Simulation summary

SiHF adsorbed on Si-terminated TaSi2(10-12) by r2SCAN+rVV10//rev-vdW-DF2 (remark: the same calculation in rev-vdW-DF2 missed its lab check; the surface itself rearranges) -> energy of formation from HF(g), SiH<sub>4</sub>(g) and H<sub>2</sub>(g) -2.03 eV